tetragonal ordered In₀.₆Ga₀.₄N (space group I-4m2) / DFT (PBEsol) / lowest zone-center optical phonon frequency (negative if imaginary) 81.97 1/cm
tetragonal ordered PtGe₀.₅Si₀.₅ (space group P4/nmm) / PET-OMat-S (machine-learned potential) / lowest zone-center optical phonon frequency (negative if imaginary) 52.55 1/cm
Nb3Au4 (space group I4/mmm) / MACE-MPA-0 (machine-learned potential) / lowest zone-center optical phonon frequency (negative if imaginary) 51.82 1/cm
orthorhombic PbTi₃ (space group Cmcm) / PET-OMat-S (machine-learned potential) / lowest zone-center optical phonon frequency (negative if imaginary) 27.12 1/cm
monoclinic Al₄CuNi₃ (space group P2/m) / MACE-MPA-0 (machine-learned potential) / lowest zone-center optical phonon frequency (negative if imaginary) 84.60 1/cm
Y5TiZn6 (space group Immm) / PET-MAD-S 1.6 (machine-learned potential) / lowest zone-center optical phonon frequency (negative if imaginary) 30.73 1/cm
hexagonal Al₂Ga₆Lu (space group P6/mmm) / SevenNet-0 (machine-learned potential) / lowest zone-center optical phonon frequency (negative if imaginary) -36.90 1/cm
tetragonal CuMo₇ (space group I4/mmm) / PET-OMat-S (machine-learned potential) / lowest zone-center optical phonon frequency (negative if imaginary) 99.34 1/cm
rhombohedral Li₃SSe₃V (space group R3m) / DFT (PBEsol) / lowest zone-center optical phonon frequency (negative if imaginary) 44.62 1/cm / ε_∞ (isotropic average) 3.629 / isotropically averaged refractive index n(λ → ∞) 1.905
tetragonal Cu₃FeNi₂Pd₂ (space group P4mm) / PET-OMat-S (machine-learned potential) / lowest zone-center optical phonon frequency (negative if imaginary) 116.3 1/cm
Hf3PO (space group Cmcm) / DFT (PBEsol) / lowest zone-center optical phonon frequency (negative if imaginary) 89.94 1/cm
C6F4Cl2 (space group P21/c) / r2SCAN+D3(BJ)-ATM / lowest zone-center optical phonon frequency (negative if imaginary) 21.96 1/cm / ε_∞ (isotropic average) 2.437 / isotropically averaged refractive index n(λ → ∞) 1.561
trigonal BrRhTe (space group P3m1) / rev-vdW-DF2 / lowest zone-center optical phonon frequency (negative if imaginary) 111.0 1/cm
InTe, isolated sheet / DFT (PBEsol) / lowest zone-center optical phonon frequency (negative if imaginary) 30.63 1/cm
monoclinic Bi₂SbSc₆Te₃ (space group C2/m) / PET-OMat-S (machine-learned potential) / lowest zone-center optical phonon frequency (negative if imaginary) 43.75 1/cm
tetragonal MoPd₈ (space group I4/mmm) / DFT (PBEsol) / lowest zone-center optical phonon frequency (negative if imaginary) 118.9 1/cm